With PBEsol, we obtain for the band of the Mo-N stretch of N bonded to Mo and Si (mixed with the Si-N stretch of N bonded to Mo and Si; twist of NH2 bonded to two Si; one mode per cell) at the reacting site after the step N-MoF5* + NH3 → N-MoF4(NH2)* + HF (earlier: MoF6 binds at N-H and loses F as HF; one surface proton had also moved) on β-Si3N4(0001) (NH2: 6.0 nm⁻², NH: 6.0 nm⁻²) (in-plane cell area of 1.5 nm²) (remark: not checked against measurements; the product may have lower forms) an infrared intensity (per cell, field normal to the surface) of 170 km/mol.
Calculations on the band of the Si-O stretch of OH bonded to Si (the lower in wavenumber of 2 such; 5 modes per cell) on α-quartz SiO2(10-10) surface with 7.6 vicinal silanols/nm² (in-plane cell area of 1.3 nm²) with rev-vdW-DF2 (remark: not checked against measurements) yield an infrared intensity (per cell, field normal to the surface) of 19 km/mol.
Calculations on the band of the bend of OH bonded to two Hf (the 4th highest in wavenumber of 5 such; one mode per cell) at the reacting site after the step O-H* + O-HfCl3* → (O)2HfCl2* + HCl (earlier: HfCl4 binds at O-H and loses Cl as HCl) on amorphous HfO2 with 6.7 OH/nm² (in-plane cell area of 1.2 nm²) with PBEsol (remark: not checked against measurements; one small patch, and a learned potential made the glass; the product may have lower forms) yield an infrared intensity (per cell, field normal to the surface) of 7.6 km/mol.
With r2SCAN+rVV10, we obtain for the band of the bend of OH bonded to two Zn (mixed with the bend of OH bonded to Ga and Zn; the higher in wavenumber of 2 such; 2 modes per cell) at the reacting site after the step O-H* + O-AlCl2* → (O)2AlCl* + HCl (earlier: AlCl3 monomer binds at O-H and loses Cl as HCl) on amorphous InGaZnO4 with 6.9 OH/nm² (in-plane cell area of 1.2 nm²) (remark: not checked against measurements; one small patch, and a learned potential made the glass; other bonds also changed, which the equation doesn't show; the product may have lower forms) an infrared intensity (per cell, field normal to the surface) of 37 km/mol.